Li2Bi(CO3)(PO4) (P21)
functional: r2SCAN
hole eff. mass (b direction): 0.56 m_0
hole effective mass mh* at 4° from [001]: 5.4 m_0

Cs2Bi2Ga2O7 (P-3m1)
functional: r2SCAN
hole effective mass in the ab plane: 24 m_0

Cd2V2O7 (cadmium vanadium oxide) (P-1, triclinic)
functional: r2SCAN
hole effective mass at 16° from the normal to the ac plane: 4.3 m_0
hole mass 12° off the ab-plane normal: 5.6 m_0
hole effective mass at 14° from the a axis: 10 m_0

HgSbI (C2/m)
functional: r2SCAN+rVV10
hole mass 8° off the ab-plane normal: 0.17 m_0
hole eff. mass (b direction): 1.0 m_0
hole effective mass at 8° from the a axis: 2.7 m_0

NaLi2CrF6 (R3)
functional: r2SCAN+U
hole effective mass in the ab plane: 27 m_0
m*h,∥c: 16 m_0

C16H16N2 (P21/c, monoclinic)
functional: r2SCAN+rVV10
effective hole mass 5° away from the [101] direction: 1.6 m_0
hole eff. mass (b direction): 3.3 m_0
effective hole mass 15° away from the [10−1] direction: 19 m_0

MnGa2TeO8 (Cmmm, orthorhombic)
functional: r2SCAN+U
mh* along a: 1.3 m_0
hole eff. mass (b direction): 2.1 m_0
m*h,∥c: 2.4 m_0

BCl3 (P63/m, hexagonal)
functional: r2SCAN+rVV10
hole effective mass in the ab plane: 2.5 m_0